{"formula": "LiIO3", "sg": "P63", "case": "(10-10) surface, 9.4 Å film", "xc": "WC", "ionization potential [eV]": 6.48}